Calculated properties

formula & space group & case & theory & remark & enthalpy of formation [eV per atom] \\
\hline
NiSeS & #198 & - & r2SCAN+rVV10 & doubtful: it includes the strain energy of another functional's geometry & -0.34 \\
AsP$_3$Te$_6$ & #8 & - & PBEsol+D3(BJ) & doubtful: it includes the strain energy of another functional's geometry & 0.18 \\
La4As3N & Pm-3m & - & DFT (r2SCAN) & - & -1.54 \\
BiSb5SeTe8 & Cm & sheet, 1 layer & r2SCAN+D3(BJ) & - & -0.10 \\
ZrTiSn2Te8 & Cm & - & hybrid DFT (HSE06) & doubtful: it includes the strain energy of another functional's geometry & -0.56 \\
Pt$_5$S$_3$Se$_5$Te$_2$ & #156 & - & HSE06+D3(BJ) & doubtful: it relaxed to a cell whose proportions differ from the given one's by over 8% & -0.45 \\
Pd$_3$In$_2$Sb & #63 & - & DFT (LDA) & doubtful: it includes the strain energy of another functional's geometry & -0.42 \\
HfV$_2$SnS$_8$ & #6 & freestanding sheet, 1 layer & r2SCAN+D3(BJ) & - & -1.03 \\
ZrTi$_3$W$_2$Si$_4$ & #38 & - & PET-OMAD-S (machine-learned potential) & - & -0.74 \\
monoclinic Sr2HfBiO6 & P2_1/c, No. 14 & - & DFT (r2SCAN) & - & -2.76 \\
SrAgBi & #216 & - & hybrid DFT (HSE06) & doubtful: it includes the strain energy of another functional's geometry & -0.63 \\
MgAl$_2$Se$_2$Te$_2$ & #5 & - & DFT-PBEsol & - & -0.72 \\
MgAs2P2 & P21/c & - & DFT-PBEsol & - & -0.22 \\
LaPd$_2$Sn$_2$ & #12 & - & DFT (r2SCAN) & - & -0.84 \\
Mg3Y3Pt2Al & P-62m & - & DFT-PBEsol & - & -0.67 \\
Cu$_3$Ag$_6$Pd$_3$Sn$_4$ & #8 & - & SevenNet-0 (machine-learned potential) & - & -0.14 \\